Calculations on Pb2SnSe3 (I4/mmm) (at 1 GPa) with DFT (PBEsol) yield a cell length a of 4.248 angstrom, a c of 18.03 angstrom, a crystal density of 7.859 g/cm3 and a mean nearest-neighbor separation of 2.976 angstrom.